Calculations on tetragonal Zr₂Pt₂AlSb in I4̄2d with DFT (LDA) (remark: doubtful: it includes the strain energy of another functional's geometry) yield a formation enthalpy of -1.1 eV/atom.

Calculations on tetragonal CaIrMnSi₂ in I4̄m2 with hybrid DFT (HSE06) yield a formation enthalpy of -0.7 eV/atom.

With hybrid DFT (HSE06), we obtain for tetragonal Sc₃CuAl₂ in P4/mmm a formation enthalpy of -0.4 eV/atom.

With r2SCAN+SOC, we obtain for orthorhombic Ta₂MoB₄ in Immm a formation enthalpy of -0.6 eV/atom.